Simulation summary

[r2SCAN on HSE06 geometries] theta-Al2O3 (C2/m), vacancy of O next to a vacancy of O, charge -1, spin 1/2, on the O site with 3 Al at a mean 1.83 Å and the O site with 3 Al at a mean 1.79 Å, about C1 symmetry, nucleus: Al with 4 O at 1.89 to 2.07 Å, with the most spin: ²⁷Al quadrupolar coupling constant = -9.14 MHz, atomic spin population (Voronoi partitioning) = 0.214 electrons